Calculated properties

compound & symmetry & system & theory & remark & result & experimental value \\
\hline
Mg2In2O5 & R3m & - & MACE-MPA-0 (machine-learned potential) & - & lowest zone-center optical phonon frequency (negative if imaginary) 62.31 cm-1 & - \\
NbW5V2 & I4/mmm & - & PET-OMAD-S (machine-learned potential) & - & lowest zone-center optical phonon frequency (negative if imaginary) 134.8 cm-1 & - \\
Mg2VO4 & C2/m & - & PBEsol & - & lowest zone-center optical phonon frequency (negative if imaginary) -26.44 cm-1 & - \\
HfReSn2S8 & C2/m & - & r2SCAN & - & lowest zone-center optical phonon frequency (negative if imaginary) 22.22 cm-1 & - \\
ScMg2Sb & P4/mmm & - & PET-OMAD-S (machine-learned potential) & - & lowest zone-center optical phonon frequency (negative if imaginary) 122.8 cm-1 & - \\
TaFeIr2 & I-4m2 & - & HSE06 & not the ground state & lowest zone-center optical phonon frequency (negative if imaginary) 108.5 cm-1 & - \\
Pt2Mo-type MoNi2 & - & biaxially strained by -3% in the (001) plane & PBEsol & - & lowest zone-center optical phonon frequency (negative if imaginary) 178.0 cm-1 & - \\
ilmenite-type zinc metasilicate & - & pressure: 10 GPa & PBEsol & - & lowest zone-center optical phonon frequency (negative if imaginary) 159.2 cm-1; average high-frequency dielectric constant 3.784; polarization-averaged long-wavelength refractive index 1.945; Δn (ne − no) 0.018 & ZnSiO3 (amorphous) at ambient pressure: refractive index 1.65 (at 589 nm) \\